First-principles data

Calculations on W2S3Te in Imm2 with PBE+D3(BJ) yield a longest distance from Te to its first shell of neighbours of 2.718 Å. Calculations on Hf3ZrN2 in Amm2 (at 10 GPa) with r2SCAN meta-GGA yield a volume of 14.8 Å³/atom.